Computed values

| crystal | space group | case | theory | result |
|---|---|---|---|---|
| Bi4SOSe2Cl4 | Cm | +1.5% uniaxial strain along [001] | DD-RSH-CAM | calculated energy gap 2.34 eV |
| C11b Ti2Pd | - | - | r²SCAN | minimum optical phonon frequency ω_min at the Γ point (imaginary modes negative) 151.9 cm^-1; phonon-limited basal-plane resistivity at room temperature 13.87 μΩ·cm; ρc (phonon-limited, 300 K) 20.00 μΩ·cm; electron-phonon interaction constant lambda 0.297; mean free path le of conduction electrons at room temperature 7.810 nm |
| PbCdSe2 | Pmc21 | - | OFR2 | formation enthalpy -0.53 eV per atom |
| InGeS3 | C2/m | -3% equibiaxial strain in (001), other strain components zero | r2SCAN+D3(BJ) | calculated minimum direct band gap 1.539 eV |